With PET-OMAD-S (machine-learned potential), we obtain for rhombohedral MgCu₂Se₂ (magnesium copper selenide) (R3̄m, No. 166) an elastic tensor component C44 of 22.88 GPa, an isotropic Poisson ratio (VRH) of 0.321, a vL (polycrystal) of 4.367 km/s, a transverse elastic wave velocity in the polycrystal of 2.241 km/s and a Debye temperature ΘD from the average sound velocity of 287.1 K.

With HISS+SOC, we obtain for trigonal intermetallic Ba₂Ag (P3̄m1, No. 164) (remark: without LO-TO splitting) a highest phonon wavenumber at q = 0 (without LO–TO splitting) of 86 1/cm.